crystal	symmetry	functional	density [g/cm³]	energy above competing phases [meV/atom]	cohesive energy [eV/atom]
rhombohedral SrCdHf2N4	R-3m	r2SCAN+rVV10	9.55	90	5.83